Computed values

Q: What does DFT (r2SCAN) give for H solute at the Σ19(331)[1-10] STGB in fcc Cu (0.9 solute atoms per nm²) (remark: this method missed its lab check)?
A: The min. E_seg, E(most stable segregation site) − E(most stable site in bulk Cu) is -0.26 eV.